{"formula": "hexagonal MoMgN2", "sg": "P-6m2", "case": "elements: metals", "xc": "r2SCAN meta-GGA", "minimum site-exchange energy of two unlike atoms [eV]": 4.89}
{"formula": "monoclinic ordered Bi2Se2.5S0.5", "sg": "C2/m", "xc": "r²SCAN+rVV10", "calculated density [g cm⁻³]": 7.08, "cohesive energy Ec [eV/atom]": 3.04}
{"formula": "monoclinic SiTe2", "sg": "P2_1/c", "xc": "r2SCAN meta-GGA", "r2SCAN high-frequency relative permittivity": 7.26}
{"formula": "cubic InZnF3", "sg": "Pm-3m", "xc": "G₀W₀@r²SCAN (with r²SCAN's spin-orbit coupling added)", "calculated direct QP gap (G₀W₀+SOC) [eV]": 5.22, "lowest direct bandgap relative to the fundamental bandgap (one-shot GW with spin-orbit interaction) [eV]": 0.29}
{"formula": "ThAl2Ge2", "sg": "P-3m1", "case": "(01-11) surface, slab: large", "xc": "r2SCAN meta-GGA", "r²SCAN ΔE_ads(H) [eV]": -0.25, "r²SCAN ΔE_ads(N) [eV]": -0.76, "E_ads(H) − E_ads(N) (r2SCAN) [eV]": 0.51}
{"formula": "rhombohedral InOCl(01-18) surface", "sg": "R3m", "xc": "r²SCAN+rVV10", "remark": "may be polar", "surface energy per unit area [J m⁻²]": 0.54}
{"formula": "trigonal NbSeS", "sg": "P-3m1", "xc": "r²SCAN+rVV10", "interlayer slip barrier per unit area [meV/Å^2]": 1.85, "barrier height for layer gliding (at the higher-barrier gap where there are two) [meV/Å^2]": 2.78}
{"formula": "tetragonal Th13O14Te12", "sg": "P4/nmm", "xc": "HSE06 hybrid DFT", "calculated E_gap [eV]": 0.90}